{"formula": "Ir3Te6I2", "sg": "R-3, no. 148", "xc": "r2SCAN", "energy of formation [eV/atom]": -0.1}
{"formula": "B7O9F3", "sg": "P1, no. 1", "xc": "r2SCAN+rVV10", "calculated least direct gap [eV]": 7.79}
{"formula": "Eu-Pd-Pb compound EuPdPb", "sg": "Pnma, no. 62", "xc": "PBE", "density [g/cm³]": 10.17, "energy above competing phases [meV/atom]": -39, "cohesive energy [eV/atom]": 3.51, "states at Fermi level [per eV per atom]": 0.86}
{"formula": "platinum sulfide PtS2", "sg": "P63mc, no. 186", "xc": "HSE06", "calculated band gap [eV]": 1.4, "observed": "PtS2 (P-3m1): band gap = 0.95 eV"}